Calculated properties

crystal	symmetry	theory	remark	result	experiment
orthorhombic Ca2Pb4Te2Se3S	Pmmm	LAK	-	energy at which optical absorption first reaches 10 per micrometre 2.086 eV; optical reflectance for 589 nm light 39.16 %; RI at 589 nm 4.282; k at 589 nm 0.502; RI at 193 nm 0.867; k at 193 nm 1.899	-
Ge4SeTe2S	Cm	B3PW91	doubtful	energy at which optical absorption first reaches 10 per micrometre 1.525 eV; optical reflectance for 589 nm light 64.05 %; RI at 589 nm 7.199; k at 589 nm 3.587; RI at 193 nm 1.315; k at 193 nm 2.298	-
tetragonal B2CS	I-42d	LAK	-	energy at which optical absorption first reaches 10 per micrometre 4.524 eV; optical reflectance for 589 nm light 21.71 %; RI at 589 nm 2.745; k at 589 nm 0.000; RI at 193 nm 4.180; k at 193 nm 1.068	-
orthorhombic Cs2Li2TiSe4	C222	r2SCANh	-	energy at which optical absorption first reaches 10 per micrometre 3.465 eV; optical reflectance for 589 nm light 14.03 %; RI at 589 nm 2.198; k at 589 nm 0.000; RI at 193 nm 1.782; k at 193 nm 1.229	-
monoclinic Pb8Se3Te4S	Pm	HSE06	-	energy at which optical absorption first reaches 10 per micrometre 1.712 eV; optical reflectance for 589 nm light 53.48 %; RI at 589 nm 6.031; k at 589 nm 1.555; RI at 193 nm 0.984; k at 193 nm 1.438	-
cotunnite hafnium oxide	Pnma	PBEsol	-	energy at which optical absorption first reaches 10 per micrometre 5.133 eV; optical reflectance for 589 nm light 18.03 %; RI at 589 nm 2.476; k at 589 nm 0.000; RI at 193 nm 3.270; k at 193 nm 1.025	HfO2 (phase not stated): refractive index = 1.95 (infrared)
orthorhombic sodium thioarsenate	Pmn21	HSE06	-	energy at which optical absorption first reaches 10 per micrometre 4.135 eV; optical reflectance for 589 nm light 9.982 %; RI at 589 nm 1.924; k at 589 nm 0.000; k at 193 nm 0.876	-
Cs3TlCd2Ti2O8	P-4	BEEF-vdW	-	energy at which optical absorption first reaches 10 per micrometre 3.599 eV; optical reflectance for 589 nm light 12.65 %; RI at 589 nm 2.104; k at 589 nm 0.000; RI at 193 nm 1.678; k at 193 nm 1.173	-